We ran HSE06 on a neutral H interstitial in Zn4HfSnO8 (P2/m) (28-atom cell, from the pure elements) (remark: doubtful: it includes the strain energy of another functional's geometry) and found that its energy of formation is 0.93 eV.

When the neutral point defect As_i in Ga4Al3As7 (P1) (42-atom cell) is calculated with LDA, the theoretical widest band gap in the vicinity of the Fermi level is 0.514 eV and the theoretical occupied-unoccupied gap is 0.000 eV.

When the point defect Ga_B in tungsten hemiboride (I4/mcm) (1 in 8) is calculated with HSE06, the N(E) within ~0.4 eV of EF is 0.415 states/eV per atom.

We ran HSE06 on the point defect Bi_Te (4-fold site) in Cd3Hg3Se2Te4 (P1) (1 in 8) and found that its theoretical widest band gap in the vicinity of the Fermi level is 0.417 eV and its theoretical occupied-unoccupied gap is 0.000 eV.

When the (11-20) surface of BaMnPtO6 (P312) (5.1 Å film) is calculated with HSE06 (remark: doubtful: the cells may be in different spin or electronic states, so their differences needn't come from the stated change), the E_vac − E_VBM is 7.18 eV.

We ran r²SCAN+SOC on TiNb2C (P63/mmc) (remark: doubtful: it includes the strain energy of another functional's geometry) and found that its heat of formation is -0.36 eV per atom.

When the neutral point defect Vac_S (site 4 of 6) in MgCdZn4S6 (P3m1) (36-atom cell, from the pure elements) is calculated with BLYP (remark: doubtful: it includes the strain energy of another functional's geometry), the energy of formation is 3.94 eV.

We ran PBEsol on YSc5Ga2O2 (Amm2) and found that its N(E) within ~0.4 eV of EF is 0.722 states/eV per atom, its Voigt–Reuss–Hill shear modulus is 67.83 GPa, its Young's modulus E in the Hill approximation is 166.2 GPa, its maximum phonon frequency at Γ (simulation cell) is 403.9 cm⁻¹, its ΔH_mix relative to Y3GaO (Cmcm) and Sc3GaO (Cmcm) is 20.66 meV/atom and its Poisson's ratio (Voigt–Reuss–Hill average) is 0.225.

When Ti4Al5(110) surface (I4/mmm) (18.3 Å film) is calculated with r2SCAN, the mean nearest-neighbour (NN) spacing is 2.735 angstrom, the z_max − z_min of the slab's atomic positions is 16.42 angstrom and the minimum interatomic distance is 2.689 angstrom.

We ran PBEsol on the (100) surface of HoPd2Si2 (I4/mmm) (4.1 Å film) and found that its work function φ is 4.30 eV.

When the (100) surface of CsCu5Se3 (Pmma) (9.9 Å film) is calculated with r2SCAN, the mean nearest-neighbour (NN) spacing is 2.491 angstrom, the z_max − z_min of the slab's atomic positions is 9.194 angstrom and the minimum interatomic distance is 2.273 angstrom.

We ran r2SCAN on the (110) surface of Fe4Co3PtNi2 (P4mm) (8.0 Å film) and found that its work function φ is 4.89 eV.

When the neutral point defect Vac_Pb (site 2 of 2) in KNaPb2Br6 (R3) (30-atom cell) is calculated with r²SCAN+rVV10, the total magnetic moment per cell is 0.000 μ_B and the maximum atom-resolved spin moment is 0.000 μ_B.

We ran PET-MAD-S 1.6 (machine-learned potential) on the (100) surface of SrPd2GaSi (P4/nmm) (8.6 Å film) and found that its surface formation energy is 1.00 J m⁻².

We ran HSE06 on the (010) surface of CsAsH (C2/m) (14.1 Å film) and found that its z_max − z_min of the slab's atomic positions is 11.27 angstrom and its minimum interatomic distance is 1.541 angstrom.

When Ag2HgSiSe4(100) surface (I-42m) (14.6 Å film) is calculated with HISS, the E_vac − E_VBM is 6.63 eV.